| Compound | Symmetry | Theory | Reflectance (450 nm) [%] | Reflectance (550 nm) [%] | Reflectance (633 nm) [%] | Reflectance (650 nm) [%] |
|---|---|---|---|---|---|---|
| NbCoRuZn | F-43m | r2SCAN | 58 | 54 | 56 | 55 |